ωB97M-V//ωB97X-D3(BJ) run on gaseous Ir(acac)(cod), name: (acetylacetonato)(1,5-cyclooctadiene)iridium finished: cation energy change on optimisation from the neutral molecule's geometry = -0.15 eV
ωB97M-V//ωB97X-D3(BJ) run on gaseous Hf(NH2)2, name: diamidohafnium (remark: the spin-orbit correction may lower a closed shell slightly too much) finished: cation energy change on optimisation from the neutral molecule's geometry = -0.26 eV
ωB97M-V//ωB97X-D3(BJ) run on gaseous Hf(OMe)3(SMe), name: (methanethiolato)trimethoxohafnium finished: cation energy change on optimisation from the neutral molecule's geometry = -0.47 eV
ωB97M-V//ωB97X-D3(BJ) run on gaseous GeN, name: germanium mononitride finished: cation energy change on optimisation from the neutral molecule's geometry = -0.34 eV, negative-ion energy change on relaxing from the neutral's geometry = -0.09 eV
ωB97M-V//ωB97X-D3(BJ) run on gaseous Rh(acac)(CO), name: (acetylacetonato)(carbonyl)rhodium finished: cation energy change on optimisation from the neutral molecule's geometry = -0.22 eV, negative-ion energy change on relaxing from the neutral's geometry = -0.47 eV
ωB97M-V//ωB97X-D3(BJ) run on gaseous SiF2(OMe), name: difluoro(methoxo)silicon finished: cation energy change on optimisation from the neutral molecule's geometry = -1.55 eV, negative-ion energy change on relaxing from the neutral's geometry = -0.86 eV
ωB97M-V//ωB97X-D3(BJ) run on gaseous SiH3Ph, name: phenylsilane finished: cation energy change on optimisation from the neutral molecule's geometry = -0.19 eV
ωB97M-V//ωB97X-D3(BJ) run on gaseous HfCl3(NHtBu), name: (tert-butylamido)trichlorohafnium finished: cation energy change on optimisation from the neutral molecule's geometry = -0.54 eV, negative-ion energy change on relaxing from the neutral's geometry = -0.54 eV
ωB97M-V//ωB97X-D3(BJ) run on gaseous Cu(NMe2)2, name: bis(dimethylamido)copper (remark: a ground state's spin is unsure; spin-contaminated) finished: cation energy change on optimisation from the neutral molecule's geometry = -0.08 eV
ωB97M-V//ωB97X-D3(BJ) run on gaseous MoO2ClI, name: chloroiododioxomolybdenum finished: cation energy change on optimisation from the neutral molecule's geometry = -0.26 eV, negative-ion energy change on relaxing from the neutral's geometry = -0.58 eV
ωB97M-V//ωB97X-D3(BJ) run on gaseous SbH2(OiPr), name: dihydrido(isopropoxo)antimony (remark: the ion is at best metastable) finished: cation energy change on optimisation from the neutral molecule's geometry = -0.92 eV
ωB97M-V//ωB97X-D3(BJ) run on gaseous Ru(MeCp)H, name: hydrido(methylcyclopentadienyl)ruthenium finished: cation energy change on optimisation from the neutral molecule's geometry = -0.35 eV
ωB97M-V//ωB97X-D3(BJ) run on gaseous In(OEt)3, name: triethoxoindium finished: cation energy change on optimisation from the neutral molecule's geometry = -0.92 eV
ωB97M-V//ωB97X-D3(BJ) run on gaseous YCl3(NHMe2), name: trichloro(dimethylamine)yttrium finished: change in cation energy upon optimization from the neutral structure to loosely bound fragments = -1.50 eV
ωB97M-V//ωB97X-D3(BJ) run on gaseous NBr3, name: nitrogen tribromide finished: cation energy change on optimisation from the neutral molecule's geometry = -0.71 eV, negative-ion energy change on relaxing from the neutral's geometry = -0.84 eV
ωB97M-V//ωB97X-D3(BJ) run on gaseous IrH(chd), name: (1,3-cyclohexadiene)hydridoiridium finished: cation energy change on optimisation from the neutral molecule's geometry = -0.29 eV, negative-ion energy change on relaxing from the neutral's geometry = -0.17 eV
ωB97M-V//ωB97X-D3(BJ) run on gaseous Zn(tBu)2, name: bis(tert-butyl)zinc finished: cation energy change on optimisation from the neutral molecule's geometry = -0.47 eV
ωB97M-V//ωB97X-D3(BJ) run on gaseous Mo(iPrCp), name: (isopropylcyclopentadienyl)molybdenum finished: change in cation energy upon geometry optimization from the neutral structure (cation rearranges) = -0.52 eV, negative-ion energy change on relaxing from the neutral's geometry = -0.16 eV
ωB97M-V//ωB97X-D3(BJ) run on gaseous Mo(NH3), name: amminemolybdenum (remark: a ground state's spin is unsure) finished: cation energy change on optimisation from the neutral molecule's geometry = -0.21 eV
ωB97M-V//ωB97X-D3(BJ) run on gaseous SnF3Br, name: bromotrifluorotin finished: cation energy change on optimisation from the neutral molecule's geometry = -0.63 eV, negative-ion energy change on relaxing from the neutral's geometry = -1.12 eV
ωB97M-V//ωB97X-D3(BJ) run on gaseous AlCl3(py), name: trichloro(pyridine)aluminium finished: cation energy change on optimisation from the neutral molecule's geometry = -0.79 eV, negative-ion energy change on relaxing from the neutral's geometry = -0.39 eV
ωB97M-V//ωB97X-D3(BJ) run on gaseous HfF4(py), name: tetrafluoro(pyridine)hafnium finished: change in cation energy upon optimization from the neutral structure to loosely bound fragments = -0.50 eV, negative-ion energy change on relaxing from the neutral's geometry = -0.54 eV
ωB97M-V//ωB97X-D3(BJ) run on gaseous RhCp(C2Me2), name: (2-butyne)(cyclopentadienyl)rhodium finished: cation energy change on optimisation from the neutral molecule's geometry = -0.77 eV, negative-ion energy change on relaxing from the neutral's geometry = -0.32 eV
ωB97M-V//ωB97X-D3(BJ) run on gaseous CuCp(NH3), name: ammine(cyclopentadienyl)copper finished: cation energy change on optimisation from the neutral molecule's geometry = -0.10 eV